Simulation summary

With r²SCAN+rVV10 on r²SCAN geometries, we obtain for cleavage along the (110) plane of ZnS in #216 (separated between two adjacent mixed Zn–S layers, originally 1.91 Å apart) (remark: not checked against measurements) a relaxed cleavage energy (sum over both faces, 1×1 cell) of 1.385 J/m², an ideal work of separation W_sep to create two unrelaxed surfaces of 2.18 J/m² and a critical stress σc for rigid cleavage, estimated at the r²SCAN peak-stress opening of 14.4 GPa. Calculations on cleavage fracture on a (111) plane decorated with Nb_Cu substitutional defects in Cu in #225 (Γ_Nb = 4.52 nm⁻² (1 per 4 primitive 2D cells), cell charge q = 0, cleaved between atomic planes spaced by 2.06 Å) with PBEsol on rescaled r²SCAN geometries (remark: not checked against measurements; may be of another magnetic state) yield a relaxed work of separation W_sep (both surfaces combined) of 3.25 J/m². With r²SCAN+rVV10 on r²SCAN geometries, we obtain for cleavage along the (110) plane of CdTe in #216 (separated between two adjacent mixed Cd–Te layers, originally 2.32 Å apart) (remark: not checked against measurements) a relaxed cleavage energy (sum over both faces, 1×1 cell) of 0.737 J/m², an ideal work of separation W_sep to create two unrelaxed surfaces of 1.227 J/m² and a critical stress σc for rigid cleavage, estimated at the r²SCAN peak-stress opening of 7.29 GPa. With RPBE on rescaled r²SCAN geometries, we obtain for cleavage along the (0001) plane of MoP in #187 (WC-type, stepped cleavage, 3.24 × 5.60 Å surface cell) (remark: not checked against measurements) a relaxed work of separation W_sep for the lowest-energy structure found with r2SCAN (both surfaces combined) of 4.32 J/m². With r²SCAN+rVV10 on r²SCAN geometries, we obtain for cleavage fracture on a (111) plane decorated with Re_Al substitutional defects in Al in #225 (Γ_Re = 3.63 nm⁻² (1 per 4 primitive 2D cells), cell charge q = 0, cleaved between atomic planes spaced by 2.30 Å) (remark: not checked against measurements) a relaxed work of separation W_sep (both surfaces combined) of 2.61 J/m². Calculations on cleavage fracture on a (0001) plane decorated with Si_Ru substitutional defects in Ru in #194 (Γ_Si = 3.95 nm⁻² (1 per 4 primitive 2D cells), cell charge q = 0, cleaved between atomic planes spaced by 2.13 Å) with PBEsol on rescaled r²SCAN geometries (remark: not checked against measurements; may be of another magnetic state) yield a relaxed work of separation W_sep (both surfaces combined) of 5.47 J/m². Calculations on cleavage along the (111) plane of TiSi2 in #70 (C54 phase, b < a < c, cleaved at the 0.28 Å interlayer spacing, both surfaces Si-terminated) with r²SCAN (remark: not checked against measurements) yield a relaxed cleavage energy (sum over both faces, 1×1 cell) of 3.24 J/m². Calculations on cleavage along the (211) plane of MgO in #225 (separated between two adjacent mixed Mg–O layers, originally 0.86 Å apart) with PBEsol on rescaled r²SCAN geometries (remark: not checked against measurements) yield a relaxed cleavage energy (sum over both faces, 1×1 cell) of 5.89 J/m², an ideal work of separation W_sep to create two unrelaxed surfaces of 8.20 J/m² and a critical stress σc for rigid cleavage, estimated at the r²SCAN peak-stress opening of 45.6 GPa.